{"formula": "orthorhombic SnO", "sg": "Pmn2_1", "case": "+3.6% shear strain between [100] and [001]", "xc": "LDA", "energy relative to the unstrained cell [meV/atom]": 1.769, "shear stress [GPa]": 0.910}